crystal  space group  theory  heat of formation [eV/atom]
CuCsClI  Cmcm  MACE-MPA-0 (machine-learned potential)  -1.15
Zr3C2  P-3m1  r²SCAN  -0.90